Computed values

[r2SCAN] La3 O9 Sc2 Y1 in P3m1 (remark: doubtful): harmonic mean of the directional hole effective masses = 6.476 mₑ
[PET-MAD-S 1.6 (machine-learned potential)] Cr in Im-3m, +6.75% shear strain between [001] and [110]: strain energy per atom = 16.17 meV/atom, τ_shear = 6.750 GPa
[revTPSS] Co2 Ir1 Pt1 Si4 in Pmmm (remark: doubtful: it includes the strain energy of another functional's geometry): ΔEf = -0.40 eV per atom
[HSEsol] SnWS2Se2 in P-3m1: computed bandgap energy = 0.00 eV